Simulation summary

Al2 Sn1 Te4 (#125); r²SCAN+rVV10; formation energy -0.42 eV per atom